1. La2Si2O7 (amorphous), one N2 molecule, at one cell's bottleneck, in a ring of 2 La, 3 Si and 5 O atoms, centred 0.7 Å from the nearest atom of the undisturbed glass, closest contact N to O 2.47 Å: r2SCAN on r2SCAN+rVV10 geometries (remark: not checked against measurements; a learned potential made the glass; bonds of the glass change; a lower site may be missing) E_a for diffusion (highest transition state on the easiest route through the glass vs. the most stable site) 2.26 eV
2. LaAlO3 (amorphous), one N2 molecule, diffusion bottleneck in a single cell, its center 1.44 Å from the closest atom of the guest-free glass, closest contact d(N–O) = 2.56 Å: r2SCAN on r2SCAN+rVV10 geometries (remark: not checked against measurements; a learned potential made the glass; bonds of the glass change; what the saddle joins is unconfirmed; the barrier is only a lower bound for its path; a lower path may be missing; counted from a lower form of the glass; the top is approximate, as no saddle converged) E_a for diffusion (highest transition state on the easiest route through the glass vs. the most stable site) 2.41 eV
3. TiSi2O6 (amorphous), one NO molecule, at one cell's bottleneck, in a ring of 2 Ti, 4 Si and 6 O atoms, centred 1.88 Å from the nearest atom of the undisturbed glass, closest contact N to O 2.46 Å: r2SCAN+rVV10 (remark: not checked against measurements; a learned potential made the glass; the search can miss sites where the gas takes an electron or reacts; counted from a lower form of the glass) E_a for diffusion (highest transition state on the easiest route through the glass vs. the most stable site) 1.06 eV